With r2SCAN+rVV10, we obtain for Cr2RhN (chromium rhodium nitride) (R3m) an E_form of -0.24 eV per atom.